## BaCaMg4As4 (P2/m)
PET-OMAD-S (machine-learned potential) results
bulk modulus B: 48 GPa